Computed values

formula; symmetry; method; remark; result
Pd5Pt2; C2/m; r2SCAN+rVV10; -; "ratio of the second-greatest to the greatest of the three principal plasma energies 0.99; share of sunlight that a flat surface absorbs 22 %; transmittance of daylight through a film 10 nm thick 20 %; plasmonic quality −ε1/ε2 at 1064 nm 1.02; reflectance at 1064 nm 83 %; contrast of the reflectance between polarisations at 1064 nm 0 points"
Sc₁₂Ni₆Bi intermetallic; R3̄; DFT-r2SCAN; -; "ratio of the second-greatest to the greatest of the three principal plasma energies 0.84; share of sunlight that a flat surface absorbs 45 %; transmittance of daylight through a film 10 nm thick 23 %; plasmonic quality −ε1/ε2 at 633 nm 0.00; reflectance at 633 nm 50 %; contrast of the reflectance between polarisations at 633 nm 3 points"
G-phase Ge₇Ni₁₆Sc₆; -; r2SCAN+rVV10; -; "ratio of the second-greatest to the greatest of the three principal plasma energies 1; share of sunlight that a flat surface absorbs 41 %; transmittance of daylight through a film 10 nm thick 29 %; plasmonic quality −ε1/ε2 at 633 nm 0.16; reflectance at 633 nm 55 %; contrast of the reflectance between polarisations at 633 nm 0 points"
rhodium telluride Rh₃Te₂; Cmcm; DFT-r2SCAN; -; "ratio of the second-greatest to the greatest of the three principal plasma energies 0.65; share of sunlight that a flat surface absorbs 41 %; transmittance of daylight through a film 10 nm thick 23 %; plasmonic quality −ε1/ε2 at 633 nm 0.01; reflectance at 633 nm 54 %; contrast of the reflectance between polarisations at 633 nm 10 points"
titanium telluride TiTe₅; Cmcm; DFT-r2SCAN; -; "ratio of the second-greatest to the greatest of the three principal plasma energies 0.97; share of sunlight that a flat surface absorbs 49 %; transmittance of daylight through a film 10 nm thick 31 %; plasmonic quality −ε1/ε2 at 633 nm 0.00; reflectance at 633 nm 47 %; contrast of the reflectance between polarisations at 633 nm 25 points"
Hf₂NbIn intermetallic; Cmcm; r2SCAN+rVV10; -; "ratio of the second-greatest to the greatest of the three principal plasma energies 0.95; share of sunlight that a flat surface absorbs 44 %; transmittance of daylight through a film 10 nm thick 25 %; plasmonic quality −ε1/ε2 at 633 nm 0.00; reflectance at 633 nm 51 %; contrast of the reflectance between polarisations at 633 nm 3 points"
SmCuAl intermetallic; P6̄2m; DFT-r2SCAN; -; "ratio of the second-greatest to the greatest of the three principal plasma energies 0.72; share of sunlight that a flat surface absorbs 43 %; transmittance of daylight through a film 10 nm thick 22.5 %; plasmonic quality −ε1/ε2 at 555 nm 0.03; reflectance at 555 nm 54 %; contrast of the reflectance between polarisations at 555 nm 3 points"
As₂Ge₅Te₈; P3̄m1; r2SCAN+rVV10; only rough, in a semimetal; ratio of the second-greatest to the greatest of the three principal plasma energies 1
nickel palladium silicide NiPdSi₂; Pmc2₁; r2SCAN+rVV10; -; "ratio of the second-greatest to the greatest of the three principal plasma energies 0.86; share of sunlight that a flat surface absorbs 45 %; transmittance of daylight through a film 10 nm thick 24 %; plasmonic quality −ε1/ε2 at 633 nm 0.00; reflectance at 633 nm 47 %; contrast of the reflectance between polarisations at 633 nm 5 points"
HfAl4C4; P-3m1; DFT-r2SCAN; -; "ratio of the second-greatest to the greatest of the three principal plasma energies 1; share of sunlight that a flat surface absorbs 71 %; transmittance of daylight through a film 10 nm thick 50 %; plasmonic quality −ε1/ε2 at 633 nm 0.00; reflectance at 633 nm 34 %; contrast of the reflectance between polarisations at 633 nm 3 points"
CuSn2Sb3; P3m1; r2SCAN+rVV10; -; "ratio of the second-greatest to the greatest of the three principal plasma energies 0.93; share of sunlight that a flat surface absorbs 32 %; transmittance of daylight through a film 200 nm thick 0.00 %; plasmonic quality −ε1/ε2 at 555 nm 0.09; reflectance at 555 nm 57 %; contrast of the reflectance between polarisations at 555 nm 18 points"
Pd3Ge; I4/mcm; r2SCAN+rVV10; -; "ratio of the second-greatest to the greatest of the three principal plasma energies 1; share of sunlight that a flat surface absorbs 38 %; transmittance of daylight through a film 10 nm thick 17 %; plasmonic quality −ε1/ε2 at 633 nm 0.11; reflectance at 633 nm 62 %; contrast of the reflectance between polarisations at 633 nm 1 points"
δ-InNi; Pm3̄m; DFT-r2SCAN; -; "ratio of the second-greatest to the greatest of the three principal plasma energies 1; share of sunlight that a flat surface absorbs 42 %; transmittance of daylight through a film 200 nm thick 0.00 %; plasmonic quality −ε1/ε2 at 555 nm 0.01; reflectance at 555 nm 48 %; contrast of the reflectance between polarisations at 555 nm 0 points"
neodymium zinc telluride Nd₄ZnTe₃; Pm3̄m; r2SCAN+rVV10; -; "ratio of the second-greatest to the greatest of the three principal plasma energies 1; share of sunlight that a flat surface absorbs 54 %"
GeNPr₃; Pm3̄m; DFT-r2SCAN; -; "ratio of the second-greatest to the greatest of the three principal plasma energies 1; share of sunlight that a flat surface absorbs 48 %; transmittance of daylight through a film 10 nm thick 32 %; plasmonic quality −ε1/ε2 at 633 nm 0.00; reflectance at 633 nm 51 %; contrast of the reflectance between polarisations at 633 nm 0 points"
Heusler AlCo₂Ta; -; DFT-r2SCAN; -; "ratio of the second-greatest to the greatest of the three principal plasma energies 1; share of sunlight that a flat surface absorbs 54 %; transmittance of daylight through a film 10 nm thick 20 %; plasmonic quality −ε1/ε2 at 633 nm 0.00; reflectance at 633 nm 44 %; contrast of the reflectance between polarisations at 633 nm 0 points"
Sr2Rh12As7; P-6; DFT-r2SCAN; -; "ratio of the second-greatest to the greatest of the three principal plasma energies 0.89; share of sunlight that a flat surface absorbs 45 %; transmittance of daylight through a film 10 nm thick 21 %; plasmonic quality −ε1/ε2 at 633 nm 0.00; reflectance at 633 nm 55 %; contrast of the reflectance between polarisations at 633 nm 9 points"
tetragonal InTe; -; r2SCAN+rVV10; only rough, in a semimetal; ratio of the second-greatest to the greatest of the three principal plasma energies 1
KPd₂Pb₂ intermetallic; C2/m; DFT-r2SCAN; -; "ratio of the second-greatest to the greatest of the three principal plasma energies 0.90; share of sunlight that a flat surface absorbs 44 %; transmittance of daylight through a film 10 nm thick 32 %; plasmonic quality −ε1/ε2 at 633 nm 0.31; reflectance at 633 nm 53 %; contrast of the reflectance between polarisations at 633 nm 17 points"
CoGeSi; F4̄3m; DFT-r2SCAN; -; "ratio of the second-greatest to the greatest of the three principal plasma energies 1; share of sunlight that a flat surface absorbs 45 %; transmittance of daylight through a film 200 nm thick 0.00 %; plasmonic quality −ε1/ε2 at 555 nm 0.00; reflectance at 555 nm 34 %; contrast of the reflectance between polarisations at 555 nm 0 points"
holmium platinum silicide Ho₂Pt₅Si₂; P4/mmm; DFT-r2SCAN; -; "ratio of the second-greatest to the greatest of the three principal plasma energies 1; share of sunlight that a flat surface absorbs 40 %; transmittance of daylight through a film 10 nm thick 16 %; plasmonic quality −ε1/ε2 at 633 nm 0.08; reflectance at 633 nm 63 %; contrast of the reflectance between polarisations at 633 nm 5 points"
Sc4BSe3; Cmmm; DFT-r2SCAN; -; "ratio of the second-greatest to the greatest of the three principal plasma energies 0.94; share of sunlight that a flat surface absorbs 63 %; transmittance of daylight through a film 10 nm thick 50 %; plasmonic quality −ε1/ε2 at 633 nm 0.00; reflectance at 633 nm 34 %; contrast of the reflectance between polarisations at 633 nm 8 points"
CGeMn₃; I4/mcm; DFT-r2SCAN; -; "ratio of the second-greatest to the greatest of the three principal plasma energies 1; share of sunlight that a flat surface absorbs 45 %; transmittance of daylight through a film 200 nm thick 0.00 %; plasmonic quality −ε1/ε2 at 555 nm 0.00; reflectance at 555 nm 52 %; contrast of the reflectance between polarisations at 555 nm 3 points"
HSi₃Y₅; P6₃/mcm; DFT-r2SCAN; -; "ratio of the second-greatest to the greatest of the three principal plasma energies 0.68; share of sunlight that a flat surface absorbs 55 %; transmittance of daylight through a film 200 nm thick 0.00 %; plasmonic quality −ε1/ε2 at 555 nm 0.00; reflectance at 555 nm 43 %; contrast of the reflectance between polarisations at 555 nm 0 points"